Calculated properties

rev-vdW-DF2 gives Ag_Pt point defect in suspended monolayer 1T-PtS2 (remark: not checked against measurements) a formation energy when neutral (from fcc Ag and fcc Pt) of 2.57 eV.